SG4 gives BaPbCu₄O₄ in I4̄m2 (remark: doubtful: the cell and its end members may not have kept one structure) an energy of mixing from BaCu2O2 and PbCu2O2 in the I41/amd structure of -7.197 meV/atom.